First-principles data

EuSnF7 (P21) by HSE06 (remark: doubtful: it includes the strain energy of another functional's geometry) → energy of formation -3.2 eV per atom